| Formula | Symmetry | Theory | E_f [eV atom⁻¹] |
|---|---|---|---|
| Th3Cu3Be2Si | P-62m | r²SCAN | -0.22 |
| GdHf3Ti7PO24 | P1 | r²SCAN | -3.36 |
| Lu7Pt16Cu8Be | P4/mmm | r²SCAN | -0.85 |
| RuP3O9 | P-1 | r²SCAN | -2.01 |
| BaLaZnTaO6 | Pc | HSE | -2.90 |
| TlSr2NbO6 | P21/c | r²SCAN | -2.61 |
| Ta2W2C3N | Cmm2 | r²SCAN | -0.47 |
| SrSc2O4 | Pnma | r²SCAN | -3.65 |
| LiBa2BiTe | P63/mmc | r2SCAN+rVV10 | -1.46 |
| TiTa3Si2 | F222 | r²SCAN | -0.64 |
| Ni3V2O8 | P21/c | HSE | -1.99 |
| GdBi31O16Se32 | P1 | r2SCAN+rVV10 | -0.79 |